Simulation summary

Task: estimate the r²SCAN+U result for Cs<sub>2</sub>LiCeCl<sub>6</sub> elpasolite.
Answer: m<sub>e</sub>* (DOS) 22 m₀, N<sub>C</sub> (300 K) 2.6e+21 cm^-3, spacing of the two lowest conduction bands in the spin channel of the CBM 0.00 eV, energy separation to the opposite-spin conduction band minimum 0.86 eV, hole DOS effective mass 25 m₀ and valence band effective density of states N<sub>v</sub> at 300 K 3.2e+21 cm^-3

Q: What does r²SCAN give for orthorhombic In<sub>2</sub>SnSiP<sub>4</sub> (Fmm2)?
A: The average volume per atom is 23.6 A^3/atom.

Q: What does r²SCAN+U give for MgIn2VF6 (Fm-3m)?
A: The bulk modulus B<sub>0</sub> is 79 GPa.

Task: estimate the r²SCAN shifted to the HSE06 gap result for monoclinic NaFeN (P2<sub>1</sub>/c).
Answer: calculated absorption onset relative to the band gap 0.21 eV, direct absorption onset at α = 10 μm⁻¹ 2.54 eV, α at 589 nm (direct transitions only) 0.00 per μm and ideal solar conversion efficiency of a 0.5 micron thick PV cell without phonon-assisted absorption 11.6 %